Computed values

CaMg5Bi4 in P-3m1 was studied in r2SCAN+rVV10, where its second-order elastic constant C11 equals 73.3 GPa, its second-order elastic constant C12 equals 33.2 GPa, its second-order elastic constant C13 equals 20.9 GPa, its second-order elastic constant C33 equals 74.4 GPa, its second-order elastic constant C44 equals 19.2 GPa and its second-order elastic constant C14 equals -3.0 GPa. tetragonal CuAl2AsSe2 in I-4m2 was studied in r2SCAN meta-GGA, where its second-order elastic constant C11 equals 132 GPa, its second-order elastic constant C12 equals 32.7 GPa, its second-order elastic constant C13 equals 57.0 GPa, its second-order elastic constant C33 equals 101 GPa, its second-order elastic constant C44 equals 44.4 GPa and its second-order elastic constant C66 equals 22.1 GPa. Within r2SCAN meta-GGA, hexagonal yttrium nickel phosphide (Y6Ni20P13) in P-6 is found to have a second-order elastic constant C11 of 293 GPa, a second-order elastic constant C12 of 127 GPa, a second-order elastic constant C13 of 108 GPa, a second-order elastic constant C33 of 265 GPa and a second-order elastic constant C44 of 77.6 GPa. monoclinic strontium tin sulfide (SrSnS2) in P2_1/c was studied in r2SCAN+rVV10, where its second-order elastic constant C11 equals 98.0 GPa, its second-order elastic constant C12 equals 12.1 GPa, its second-order elastic constant C13 equals 18.1 GPa, its second-order elastic constant C22 equals 69.3 GPa, its second-order elastic constant C23 equals 15.3 GPa and its second-order elastic constant C33 equals 98.7 GPa. Within r2SCAN+rVV10, triclinic AgC3O2N4H3 in P-1 is found to have a second-order elastic constant C45 of -2.4 GPa, a second-order elastic constant C46 of -7.7 GPa and a second-order elastic constant C56 of 3.4 GPa. monoclinic Bi2AlTe2BrCl4 in C2/c was studied in r2SCAN+rVV10, where its second-order elastic constant C46 equals -0.9 GPa. monoclinic titanium vanadium selenide (Ti2VSe4) in C2/m was studied in r2SCAN meta-GGA, where its second-order elastic constant C44 equals 56.3 GPa, its second-order elastic constant C55 equals 45.7 GPa, its second-order elastic constant C66 equals 47.9 GPa, its second-order elastic constant C15 equals -10.4 GPa, its second-order elastic constant C25 equals 3.5 GPa and its second-order elastic constant C35 equals 10.3 GPa. C10H12N2O2 in P-1 was studied in r2SCAN+rVV10, where its second-order elastic constant C44 equals 6.1 GPa, its second-order elastic constant C55 equals 9.3 GPa, its second-order elastic constant C66 equals 11.5 GPa, its second-order elastic constant C14 equals -0.6 GPa, its second-order elastic constant C15 equals 0.8 GPa and its second-order elastic constant C16 equals -6.9 GPa. Si in C2/m was studied in r2SCAN meta-GGA, where its second-order elastic constant C46 equals -6.4 GPa. triclinic C26H26Cd2N4O10 in P-1 was studied in r2SCAN+rVV10, where its second-order elastic constant C45 equals 3.1 GPa, its second-order elastic constant C46 equals 0.2 GPa and its second-order elastic constant C56 equals -2.1 GPa. Within r2SCAN meta-GGA, Sr2CuSn3 in Fmmm is found to have a second-order elastic constant C44 of 21.1 GPa, a second-order elastic constant C55 of 35.0 GPa and a second-order elastic constant C66 of 22.4 GPa. Within r2SCAN+U+rVV10, trigonal CsW3Br3Cl4 in P-31c is found to have a second-order elastic constant C11 of 26.3 GPa, a second-order elastic constant C12 of 10.3 GPa, a second-order elastic constant C13 of 10.5 GPa, a second-order elastic constant C33 of 20.5 GPa, a second-order elastic constant C44 of 8.3 GPa and a second-order elastic constant C15 of 4.4 GPa. Within r2SCAN meta-GGA, orthorhombic V2Rh3Ir3 intermetallic in Amm2 is found to have a second-order elastic constant C11 of 609 GPa, a second-order elastic constant C12 of 179 GPa, a second-order elastic constant C13 of 179 GPa, a second-order elastic constant C22 of 570 GPa, a second-order elastic constant C23 of 186 GPa and a second-order elastic constant C33 of 563 GPa. Within r2SCAN meta-GGA, BaIn2 in Imma is found to have a second-order elastic constant C44 of 29.8 GPa, a second-order elastic constant C55 of 31.5 GPa and a second-order elastic constant C66 of 25.6 GPa. cubic UGa3 intermetallic in Pm-3m was studied in r2SCAN meta-GGA, where its second-order elastic constant C11 equals 166 GPa, its second-order elastic constant C12 equals 55.8 GPa and its second-order elastic constant C44 equals 71.2 GPa. Within r2SCAN+U, monoclinic CoFe3(PO4)4 in Pm is found to have a second-order elastic constant C11 of 133 GPa, a second-order elastic constant C12 of 6.6 GPa, a second-order elastic constant C13 of 51.1 GPa, a second-order elastic constant C22 of 137 GPa, a second-order elastic constant C23 of 4.1 GPa and a second-order elastic constant C33 of 164 GPa.